First-principles data

We ran r2SCAN+rVV10 on EtOH adsorbed on hydroxylated monoclinic HfO2(-111), with 2.3 terminal OH and 2.3 bridging OH per nm² (coverage 0.76 per nm², intact) and found that its minimum O-Hf distance between adsorbate O and surface Hf is 2.28 Å, its r_min(H···O), hydrogen bond O–H···O with adsorbate as H donor is 1.64 Å, its largest O-H bond length change, adsorbed minus free molecule is 0.045 Å and its largest C-O bond length change, adsorbed minus free molecule is 0.017 Å.